Computed values

Formula & Space group & Case & observed & Method & Result \\
\hline
Nb2NiRu & Pmma & 2 + 2 superlattice & - & r2SCAN & density 9.629 g/cm³; avg. NN distance r_NN 2.685 Å; length of lattice vector a 4.003 Å; length of lattice vector b 3.669 Å; lattice parameter c 8.116 Å; mean Ru–neighbor distance (14 nearest neighbors) 2.923 Å \\
ordered GeIn₀.₅Ga₀.₅BiSe & P3m1 & 2/2 superlattice & - & HSE06+D3 & density 6.297 g/cm³; avg. NN distance r_NN 2.587 Å; length of lattice vector a 4.103 Å; lattice parameter c 32.76 Å; mean Ga–neighbor distance (4 nearest neighbors) 2.529 Å; mean In–neighbor distance (4 nearest neighbors) 2.647 Å \\
ordered AgAl₀.₅Ga₀.₅O₂ & R3̄m & 1/1 superlattice & - & HSE06 & density 6.776 g/cm³; avg. NN distance r_NN 1.994 Å; length of lattice vector a 2.942 Å; lattice parameter c 36.92 Å; mean Ga–neighbor distance (6 nearest neighbors) 1.980 Å; mean Al–neighbor distance (6 nearest neighbors) 1.941 Å \\
ordered NaSrZn₀.₅Hg₀.₅Bi & P4̄m2 & 2/2 superlattice & - & HSE06 & density 6.134 g/cm³; avg. NN distance r_NN 3.409 Å; length of lattice vector a 5.568 Å; lattice parameter c 15.81 Å; mean Hg–neighbor distance (8 nearest neighbors) 3.421 Å; mean Zn–neighbor distance (8 nearest neighbors) 3.407 Å \\
HfTaSi & Pnma & - & - & r2SCAN & density 12.27 g/cm³; avg. NN distance r_NN 2.639 Å; length of lattice vector a 6.949 Å; length of lattice vector b 3.596 Å; lattice parameter c 8.396 Å; mean Ta–neighbor distance (6 nearest neighbors) 2.681 Å \\
CuNiZn2Ge & P2/m & 1 + 1 superlattice & - & r2SCAN & density 7.791 g/cm³; avg. NN distance r_NN 2.425 Å; length of lattice vector a 5.048 Å; length of lattice vector b 3.990 Å; lattice parameter c 6.893 Å; β angle of the conventional unit cell 90.22 ° \\
PtAg₂ & P3̄m1 & - & - & r2SCAN & density 13.90 g/cm³; avg. NN distance r_NN 2.820 Å; length of lattice vector a 2.820 Å; lattice parameter c 7.124 Å; mean Pt–neighbor distance (12 nearest neighbors) 2.846 Å \\
B2 AlPt & Pm3̄m & - & AlPt (P213): density = 12.8 g/cm³ (X-ray) & r2SCAN & density 12.80 g/cm³; avg. NN distance r_NN 2.655 Å; length of lattice vector a 3.066 Å; mean Pt–neighbor distance (8 nearest neighbors) 2.655 Å \\
Al₂RuCu & P4/mmm & 4/4 superlattice & - & r2SCAN & density 6.913 g/cm³; avg. NN distance r_NN 2.550 Å; length of lattice vector a 3.003 Å; lattice parameter c 23.29 Å; mean Ru–neighbor distance (8 nearest neighbors) 2.572 Å; mean Cu–neighbor distance (8 nearest neighbors) 2.578 Å \\
Cu₄AgCo & Amm2 & 1/1 superlattice & - & PBEsol & density 9.600 g/cm³; avg. NN distance r_NN 2.529 Å; length of lattice vector a 4.216 Å; length of lattice vector b 7.717 Å; lattice parameter c 4.476 Å; mean Ag–neighbor distance (12 nearest neighbors) 2.601 Å \\
PtAlIn & P4/mmm & 2 + 2 superlattice & - & r2SCAN & density 9.581 g/cm³; avg. NN distance r_NN 2.629 Å; length of lattice vector a 4.329 Å; lattice parameter c 12.46 Å; mean In–neighbor distance (4 nearest neighbors) 2.779 Å; mean Al–neighbor distance (4 nearest neighbors) 2.564 Å \\
Bi4Se2S & R-3m & - & density = 8.12 g/cm³ (laitakarite), a = 4.225, c = 39.93 Å (laitakarite) & r2SCAN+D3(BJ) & density 8.130 g/cm³; avg. NN distance r_NN 2.926 Å; length of lattice vector a 4.226 Å; lattice parameter c 40.64 Å; mean Se–neighbor distance (3 nearest neighbors) 2.875 Å \\
BiSc₂Sb & P3m1 & 4/4 superlattice & - & r2SCAN & density 6.557 g/cm³; avg. NN distance r_NN 2.973 Å; length of lattice vector a 4.214 Å; lattice parameter c 27.71 Å; mean Sb–neighbor distance (6 nearest neighbors) 2.966 Å; mean Bi–neighbor distance (6 nearest neighbors) 3.007 Å \\
Zr2HfTiSi4 & P21 & 2 + 2 superlattice & - & r2SCAN & density 6.444 g/cm³; avg. NN distance r_NN 2.552 Å; length of lattice vector a 6.861 Å; length of lattice vector b 5.223 Å; lattice parameter c 7.496 Å; β angle of the conventional unit cell 90.01 ° \\
CdAgNaSeS & P3m1 & 1/1 superlattice & - & r2SCAN & density 5.155 g/cm³; avg. NN distance r_NN 2.708 Å; length of lattice vector a 4.303 Å; lattice parameter c 7.117 Å; mean Se–neighbor distance (7 nearest neighbors) 2.781 Å; mean S–neighbor distance (7 nearest neighbors) 2.870 Å \\
YLu & P-3m1 & 2 + 2 superlattice & - & r2SCAN & density 7.029 g/cm³; avg. NN distance r_NN 3.430 Å; length of lattice vector a 3.590 Å; lattice parameter c 11.17 Å; mean Lu–neighbor distance (12 nearest neighbors) 3.510 Å; mean Y–neighbor distance (12 nearest neighbors) 3.558 Å \\
TiWTa₂ & P4/mmm & - & - & r2SCAN & density 14.31 g/cm³; avg. NN distance r_NN 2.796 Å; length of lattice vector a 3.236 Å; lattice parameter c 6.577 Å; mean Ti–neighbor distance (14 nearest neighbors) 3.031 Å \\
Fe₂NbMg & Fm3̄m & - & - & PBEsol & density 7.203 g/cm³; avg. NN distance r_NN 2.578 Å; length of lattice vector a 5.954 Å; mean Fe–neighbor distance (8 nearest neighbors) 2.578 Å \\
Ti2ON & P-62m & 1 + 1 superlattice & - & r2SCAN & density 5.004 g/cm³; avg. NN distance r_NN 2.005 Å; length of lattice vector a 5.046 Å; lattice parameter c 5.677 Å; mean O–neighbor distance (5 nearest neighbors) 2.118 Å; mean N–neighbor distance (5 nearest neighbors) 2.043 Å \\
Bi₂Sc₃Te & P3̄m1 & - & - & r2SCAN & density 7.078 g/cm³; avg. NN distance r_NN 2.978 Å; length of lattice vector a 4.221 Å; lattice parameter c 10.34 Å; mean Bi–neighbor distance (6 nearest neighbors) 2.982 Å \\
AuCdPd₄W₂ & R3̄m & 2/2 superlattice & - & r2SCAN & density 14.42 g/cm³; avg. NN distance r_NN 2.758 Å; length of lattice vector a 2.825 Å; lattice parameter c 110.3 Å; mean Au–neighbor distance (12 nearest neighbors) 2.863 Å; mean Cd–neighbor distance (12 nearest neighbors) 2.858 Å \\
ordered Sr₀.₅Ca₀.₅TiO₃ & P4/mmm & 2/2 superlattice & - & HSE06 & density 4.569 g/cm³; avg. NN distance r_NN 2.089 Å; length of lattice vector a 3.872 Å; lattice parameter c 15.49 Å; mean Sr–neighbor distance (12 nearest neighbors) 2.753 Å; mean Ca–neighbor distance (12 nearest neighbors) 2.723 Å \\
WNbS₄ & R3̄m & 1/1 superlattice & - & r2SCAN+D3(BJ) & density 5.936 g/cm³; avg. NN distance r_NN 2.442 Å; length of lattice vector a 3.291 Å; lattice parameter c 36.23 Å; mean Nb–neighbor distance (6 nearest neighbors) 2.459 Å; mean W–neighbor distance (6 nearest neighbors) 2.425 Å \\
Al₄YGd & F4̄3m & 1/1 superlattice & - & PBEsol & density 4.918 g/cm³; avg. NN distance r_NN 2.923 Å; length of lattice vector a 7.820 Å; mean Y–neighbor distance (16 nearest neighbors) 3.278 Å; mean Gd–neighbor distance (16 nearest neighbors) 3.278 Å \\